In experiments on ZnGeP2 (I-42d), the band gap is 2.2 eV (chalcopyrite, 0 K, direct). HSE06+D3 gives chalcopyrite ZnGeP2 in I-42d a calculated bandgap energy of 1.87 eV.